First-principles data

| formula | space group | method | result | experiment |
|---|---|---|---|---|
| TiNi2 | Fd-3m | DFT-PBEsol | density 7.57 g/cm³; energy above competing phases 99 meV/atom; states at Fermi level 1.29 per eV per atom | - |
| eta-Hf3N2 | - | DFT-r2SCAN | density 13.53 g/cm³; energy above competing phases -27 meV/atom; cohesive energy 7.40 eV/atom; states at Fermi level 0.25 per eV per atom | - |
| beta-V3S | - | DFT-r2SCAN | density 6.17 g/cm³; energy above competing phases 32 meV/atom; cohesive energy 4.87 eV/atom; states at Fermi level 0.63 per eV per atom | - |
| SrPtIn4 | Cmcm | r2SCAN+rVV10 | density 8.50 g/cm³; energy above competing phases -9 meV/atom; cohesive energy 3.72 eV/atom; states at Fermi level 0.32 per eV per atom | - |
| Ni24Pt5 | #217 | DFT-r2SCAN | density 11.89 g/cm³; energy above competing phases 73 meV/atom; cohesive energy 4.82 eV/atom; states at Fermi level 1.20 per eV per atom | - |
| Na2LiTiF6 | #14 | r2SCAN+U | density 3.14 g/cm³; energy above competing phases 4 meV/atom | - |
| YMoC2 | #62 | DFT-PBEsol | density 6.84 g/cm³; energy above competing phases 37 meV/atom; states at Fermi level 0.38 per eV per atom | - |
| Ag2HgGeO4 | #42 | DFT-r2SCAN | density 7.55 g/cm³; energy above competing phases 72 meV/atom; cohesive energy 3.46 eV/atom; states at Fermi level 0.04 per eV per atom | - |
| Y2AgAl3 | #8 | DFT-r2SCAN | density 4.75 g/cm³; energy above competing phases 21 meV/atom; cohesive energy 4.15 eV/atom; states at Fermi level 0.46 per eV per atom | - |
| Ca2Zn5Ge | #11 | DFT-r2SCAN | density 5.34 g/cm³; energy above competing phases 62 meV/atom; cohesive energy 2.27 eV/atom; states at Fermi level 0.28 per eV per atom | - |
| MgCrSi4O10 | P4/ncc | r2SCAN+U | density 3.00 g/cm³; energy above competing phases 55 meV/atom | - |
| V2AgN | P63/mmc | DFT-r2SCAN | density 7.50 g/cm³; energy above competing phases 227 meV/atom; cohesive energy 4.84 eV/atom; states at Fermi level 0.42 per eV per atom | - |
| hexagonal Dy(OH)3 | #176 | r2SCANh | density 5.96 g/cm³; energy above competing phases -24 meV/atom | density 5780 kg/m³, or 5.78 g/cm³ (hexagonal) |
| AsTe2Se6 | #12 | vdW-DF-cx | density 5.88 g/cm³; energy above competing phases 41 meV/atom; states at Fermi level 0.47 per eV per atom | - |
| Ag2InGaSe4 | I-4 | r2SCAN+rVV10 | density 5.71 g/cm³; energy above competing phases 1 meV/atom; cohesive energy 3.36 eV/atom | - |
| Cu2ZnGeTe4 | I-4 | r2SCAN+rVV10 | density 6.02 g/cm³; energy above competing phases 11 meV/atom; cohesive energy 3.21 eV/atom | Cu2ZnGeTe4 (stannite, I-42m): density 6.067 g/cm³ (300 K, X-ray) |